{"compound": "m-hafnia", "system": "Au interstitial, net spin 0 μB at charge +3 and 1 μB at charge +2", "method": "r2SCAN meta-GGA", "remark": "one charge is never the lowest (negative U); such values missed their lab check", "emission FWHM at 0 K for electron capture in charge state +3 [eV]": 0.62}
{"compound": "4H-SiC", "space_group": "P63mc", "system": "Ti on Si's site next to a vacancy of C, on the hexagonal site of C and the quasi-cubic site of Si, net spin 0 μB at charge +2 and 1 μB at charge +1", "method": "r2SCAN meta-GGA", "remark": "such values missed their lab check", "emission FWHM at 0 K for electron capture in charge state +2 [eV]": 0.35}